First-principles data

C2H2(ads) → 2 CH(ads) on Ru(0001) with 3.9 preadsorbed O atoms per nm², in-plane cell area 1.02 nm² by r²SCAN+rVV10//rev-vdW-DF2 (remark: the same calculation in rev-vdW-DF2 missed its lab check on clean surfaces' barriers; any barrier to entering the layer is left out) → transition-state energy relative to the gas-phase reactant -1.94 eV
conversion of one adsorbed N2H4 to 2 adsorbed NH2 species on the molybdenum (110) surface precovered by (CH3)3CN at an areal density of 1.7 per nm², in-plane cell area 1.75 nm² by rev-vdW-DF2 (remark: this method missed its lab check on clean surfaces' barriers; any barrier to entering the layer is left out) → transition-state energy relative to the gas-phase reactant -1.41 eV
HCl decomposition (HCl* → Cl* + H*) over I-modified Rh(111) with 6.0 I adatoms per nm², in-plane cell area 1.01 nm² by r²SCAN+rVV10//rev-vdW-DF2 (remark: the same calculation in rev-vdW-DF2 missed its lab check on clean surfaces' barriers; any barrier to entering the layer is left out; the slab's lower magnetic state isn't used) → transition-state energy relative to the gas-phase reactant -0.37 eV
splitting of surface-bound MoO2Cl2 into adsorbed MoO2Cl and one chlorine adatom on the silicon-terminated (112) face of tetragonal MoSi2 precovered with 7.3 oxygen atoms per square nanometer, in-plane cell area 1.24 nm² by rev-vdW-DF2 (remark: this method missed its lab check on clean surfaces' barriers; the layer has a lower arrangement that the search missed; the surface itself rearranges; may include a further rebuilding of the surface) → transition-state energy relative to the gas-phase reactant -3.15 eV
elementary step N2H4* → NH2NH* + H* on NH-covered Ir(111) with 7.8 preadsorbed NH per nm², in-plane cell area 1.03 nm² by rev-vdW-DF2 (remark: this method missed its lab check on clean surfaces' barriers; any barrier to entering the layer is left out) → transition-state energy relative to the gas-phase reactant 0.12 eV
*Si2H6 → *SiH3SiH2 + *H on C54-TiSi2(111) (Si-terminated) by RPBE//rev-vdW-DF2 → transition-state energy relative to the gas-phase reactant 0.22 eV
reaction Cu(acac)2* → Cu(CH3C(O)CHC(CH2)O)(acac)* + H* on Al-terminated θ-CuAl2(001) precovered with 2.7 CH3CH(CH2)CH3 per nm², 1.83 nm² cell, acac: acetylacetonate by optB88-vdW//rev-vdW-DF2 (remark: the same calculation in rev-vdW-DF2 missed its lab check on clean surfaces' barriers; the surface itself rearranges; the search may have missed a lower arrangement of the layer) → transition-state energy relative to the gas-phase reactant -3.41 eV